crystal; space group; system; method; remark; result
Ti2CN; I41/amd; Y migration by the vacancy mechanism, an ordered alloy, on Ti's site, paired with a vacancy of Ti; DFT-r2SCAN; -; "Bader atomic charge of yttrium in the transition-state configuration 1.80 e; local magnetic moment on Y in the transition state 0 μB; relaxation volume ΔV_rel at the transition state 15.1 Å³; nearest yttrium-nitrogen distance at the transition state 2.21 Å; nearest yttrium-carbon distance at the transition state 2.29 Å"
ruthenium monosilicide (RuSi); No. 221; vacancy-mediated migration of yttrium, on Si's site, paired with a vacancy of Si; DFT-r2SCAN; -; "Bader atomic charge of yttrium in the transition-state configuration 1.52 e; local magnetic moment on Y in the transition state 0 μB; relaxation volume ΔV_rel at the transition state 10.3 Å³; nearest yttrium-ruthenium distance at the transition state 2.48 Å; nearest yttrium-silicon distance at the transition state 3.21 Å"
cubic calcium fluoride; -; yttrium replacing calcium paired with a native fluorine interstitial (Y_Ca–F_i), charge 0, atom: Y with 9 F at 2.27 to 2.37 Å, part of the defect; DFT-r2SCAN; -; QTAIM atomic charge of Y in the ground state 2.40 e
baddeleyite-type hafnia; -; yttrium replacing hafnium paired with zirconium replacing hafnium (Y_Hf–Zr_Hf), charge -1, atom: Y with 7 O at 2.17 to 2.35 Å, part of the defect; DFT-r2SCAN; -; QTAIM atomic charge of Y in the ground state 2.23 e
silanol-terminated SiO2 (α-cristobalite, (101) face) with 4.9 single ≡Si–OH sites per nm²; -; "Y atom (in C10H10Y; bonded to 10 C, and to 2 O of the surface) of the adsorbed product of the step O-H* + YCp3 → O-Y(C5H5)2* + CpH, coverage 0.61 per nm²"; r²SCAN on r²SCAN+rVV10 geometries; the product may have lower forms; "atoms-in-molecules (AIM) charge on Y in the ground state 2.05 e; Bader charge on core-ionised Y, counting the hole's positive charge 2.18 e; ΔN_Bader of the adsorbate (core-hole state minus ground state, overestimates charge transfer) 0.18"
Ti2AlN; No. 194; yttrium replacing aluminum (Y_Al); DFT-r2SCAN; -; "Y Bader charge 0.71 e; magnetic moment on the Y atom 0 μB; V_rel 10.7 Å³; nearest Y–Ti separation 2.89 Å; nearest Y–Al separation 3.04 Å"
cubic yttria; -; zirconium replacing yttrium paired with a vacancy on the oxygen sublattice (Zr_Y–V_O), charge +1, on the Y site with 6 O at 2.25 to 2.33 Å, atom: Y with 5 O at 2.23 to 2.29 Å, 2.3 Å from the defect; DFT-r2SCAN; -; "QTAIM atomic charge of Y in the ground state 2.08 e; change in Y Bader charge relative to the perfect crystal -0.13 e"
isolated Y atom on defective free-standing ML 1H-MoTe2 (one V_Te, upper Te sublayer); -; where it lands from below; r²SCAN+rVV10; -; "net Bader charge of Y 1.33 e; local magnetic moment on the Y atom from Hirshfeld partitioning 0.73 μB; total spin moment of the cell 3 μB; minimum Y–Te separation 2.88 Å; minimum Y–Mo separation 3.60 Å"
an extra Y atom in amorphous Mo2C; -; relaxed from the largest voids, mean over sites; DFT-r2SCAN; a learned potential made the glass; "q_Bader(Y) at the energy minimum 1.59 e; volume assigned to yttrium at rest by Bader partitioning of the charge density 13.1 Å³; local magnetic moment of Y in the relaxed position 0 μB; nearest-neighbor distance of Y in the relaxed structure 2.40 Å"
interstitial Y in amorphous Ru46W28N26; -; relaxed from the largest voids, mean over sites; DFT-r2SCAN; a learned potential made the glass; "q_Bader(Y) at the energy minimum 1.81 e; volume assigned to yttrium at rest by Bader partitioning of the charge density 12.6 Å³; local magnetic moment of Y in the relaxed position 0 μB; nearest-neighbor distance of Y in the relaxed structure 2.31 Å"